Simulation summary

According to DFT-HSE06, the point defect P_{Se} in a sheet of HfPtS₃Se (16.7% P) has a height between the outermost atoms of 3.066 Å, a mean distance from the doped site to its 3 nearest neighbours of 2.467 Å and a change in area per atom of 0.185 %.
At the rev-vdW-DF2 level, a sheet of kermesite (Sb2OS2) (P-1) (1 layer) shows a cleavage energy of 0.4 J/m2.
According to DFT-PBEsol, a neutral Ge vacancy in Ti3Ta2Ge3 (P63/mcm) (32-atom cell) has a density of states within about 0.4 eV of the Fermi level of 0.747 states/eV per atom.
According to DFT-PBEsol, the point defect Hf_{Ni} in gamma-dinickel orthosilicate (1 in 8) has a substitution energy of -5.3 eV.
At the DFT-r2SCAN level, La₇In (Fm-3m) shows a lattice constant a of 10.30 Å.
According to MVS, the (0001) facet of Ag₆Al (R-3) (7.0 Å film) has a calculated band gap of 0.0 eV.
At the DFT-r2SCAN level, the neutral point defect Mg_{Y} in SrMg₉Y₂ (R-3m) (48-atom cell, from the pure elements) shows a formation energy of 0.5 eV.
At the HISS level, the neutral point defect Zn_{Si} (next to 1 Si and 2 Zn) in Y₃Zn₂Si₄ (C2/m) (27-atom cell) shows a density of states within about 0.4 eV of the Fermi level of 0.280 states/eV per atom.
According to DFT-HSE06, the point defect H_{O} (site 1 of 3) in triclinic strontium magnesium molybdenum oxide (1 in 24) (remark: doubtful) has a net spin moment of the cell of 1 μB.
According to DFT-HSE06, the point defect W_{Zr} in Zr₂InN MAX phase (6.25% W) has a density of states within about 0.4 eV of the Fermi level of 0.330 states/eV per atom.
At the PET-OMat-S (machine-learned potential) level, Ti₅Pd₂NiSi₈ (Pm) shows a bulk modulus of 143 GPa.
According to optB88-vdW, the neutral point defect Seᵢ in Pd₂AsSe (P2₁/c) (32-atom cell) has a density of states within about 0.4 eV of the Fermi level of 0.468 states/eV per atom.
At the DFT-HSE06 level, a neutral Y-on-Ag antisite in CaY2Ag6 (P6/mmm) (27-atom cell, from the pure elements) (remark: doubtful: it includes the strain energy of another functional's geometry) shows a formation energy of 1.1 eV.
According to RPA@PBEsol, Nb₄MnFe₃ (Im-3m) (remark: doubtful: it includes the strain energy of another functional's geometry) has an energy of mixing from NbMn and NbFe in the Pm-3m structure of 7.108 meV/atom.
At the DFT-PBEsol level, the (110) facet of Sc₄TiIn₅ (P4/mmm) (4.4 Å film) shows a calculated band gap of 0.0 eV.
At the DFT-PBEsol level, the neutral point defect V_{Ti} in Hf₃TiC₄ (Pmmm) (32-atom cell) shows a density of states within about 0.4 eV of the Fermi level of 0.251 states/eV per atom.
According to DFT-r2SCAN, a neutral Au vacancy (next to 12 Au) in PtAu7 (Fm-3m) (32-atom cell) has a mean outward shift of the defect site's first shell of neighbours of -0.055 Å and a largest shift of a host atom of 0.055 Å.
At the DFT-PBEsol level, Y₂Pd₂In (P4/mbm) shows a volume of 21 Å³/atom.
At the WC level, the (100) facet of Sn₅Se₅S (C2/m) (12.2 Å film) (remark: doubtful: it includes the strain energy of another functional's geometry) shows a surface energy of 0.6 J/m2.
At the PBEsol+U level, the (001) facet of barium metatitanate (C2/c) (8.9 Å film) (remark: doubtful: it includes the strain energy of another functional's geometry) shows a surface energy of 0.7 J/m2.
According to HSE12+SOC, a sheet of ZnSbI (Cmcm) (1 layer) has an electron affinity of 3.7 eV.
At the DFT-HSE06 level, the point defect Cd_{Ni} in dinickel boride (I4/mcm) (1 in 16) shows a substitution energy of 1.8 eV.
At the DFT-HSE06 level, a vanadium atom occupying a Sn lattice site in thoreaulite (Ta₂SnO₆) (1 in 4) shows a calculated widest gap near the Fermi level of 2.385 eV, a calculated gap between filled and empty levels of 2.385 eV, a net spin moment of the cell of 3 μB and a largest spin moment on one atom of 2.264 μB.
According to DFT-r2SCAN, a neutral Sn vacancy in Sr2Cu4SnGe3 (P-4m2) (40-atom cell) has a density of states within about 0.4 eV of the Fermi level of 0.409 states/eV per atom.